First-principles data

AlGa₂InO₆ (R3) / MACE-MPA-0 (machine-learned potential) / lowest optical phonon at the zone centre (negative if imaginary) 142.8 cm⁻¹
CSi13 (R3) / PET-OMAD-S (machine-learned potential) / lowest optical phonon at the zone centre (negative if imaginary) 151.7 cm⁻¹
InBiBr₆, 2D form, +4.8% biaxial strain in its plane / PBEsol / lowest optical phonon at the zone centre (negative if imaginary) 29.18 cm⁻¹
Ga₅InP₃As₃ (Pm) / MACE-MPA-0+D3(BJ) (machine-learned potential) / lowest optical phonon at the zone centre (negative if imaginary) 52.44 cm⁻¹
NiAs-type NiBi (P63/mmc), +2% uniaxial strain along [0001] / LDA / lowest optical phonon at the zone centre (negative if imaginary) 97.61 cm⁻¹
delafossite AlAuO₂ (R3̄m) / MACE-MPA-0 (machine-learned potential) / lowest optical phonon at the zone centre (negative if imaginary) 120.1 cm⁻¹
MoVN₂ (P6̄m2) / MACE-MPA-0 (machine-learned potential) / lowest optical phonon at the zone centre (negative if imaginary) 96.69 cm⁻¹
AuLa (Cmcm), +1% biaxial strain in the (001) plane / PET-OMat-S (machine-learned potential) / lowest optical phonon at the zone centre (negative if imaginary) 55.33 cm⁻¹
PbGe₂SiO₈ (Pmmm) / r2SCAN / lowest optical phonon at the zone centre (negative if imaginary) 34.08 cm⁻¹
SnSi₅ (P3m1), -1.2% biaxial strain in the (0001) plane / PET-OMAD-S (machine-learned potential) / lowest optical phonon at the zone centre (negative if imaginary) 52.54 cm⁻¹
CdZnS2 (R3m) / PBEsol / lowest optical phonon at the zone centre (negative if imaginary) 55.25 cm⁻¹
ordered Ru₂Si₀.₅Ge₀.₅ (P6̄m2) / MACE-MPA-0 (machine-learned potential) / lowest optical phonon at the zone centre (negative if imaginary) -93.25 cm⁻¹
rutile GeO2 (P42/mnm) / PBEsol / lowest optical phonon at the zone centre (negative if imaginary) 140.0 cm⁻¹
InSbSe₂Te (R3m) / PBE+D3(BJ) / lowest optical phonon at the zone centre (negative if imaginary) 44.54 cm⁻¹
delta′-LiAl3 (Pm-3m), +1.5% uniaxial strain along [111] / CHGNet 0.3.0 (machine-learned potential) / lowest optical phonon at the zone centre (negative if imaginary) 143.4 cm⁻¹
TaNb2C3 (Immm) / PET-OMat-S (machine-learned potential) / lowest optical phonon at the zone centre (negative if imaginary) 118.0 cm⁻¹